monoclinic NbMoAs2S4 [P2/m] was studied in r²SCAN, where its D_calc equals 4.66 g cm⁻³, its E_hull (compound itself excluded from the hull) equals 38 meV per atom, its atomisation energy per atom equals 4.49 eV atom⁻¹ and its N(E_F) equals 0.28 per eV per atom.